| compound | symmetry | system | functional | result |
|---|---|---|---|---|
| CdZnS2 | P-4m2 | - | DFT (PBEsol) | unit-cell parameter a 3.934 angstrom; c-axis lattice parameter 5.662 angstrom |
| ordered W0.5Mo0.5S1.5Te0.5 | P3m1 | substitutional Bi on the Te site, 1-in-4 replacement | PBE+D3(BJ) | unit-cell parameter a 3.218 angstrom; c-axis lattice parameter 12.62 angstrom; average nearest-neighbor distance at the 3-coordinate dopant site 2.903 angstrom; relative change in volume per atom 0.037 % |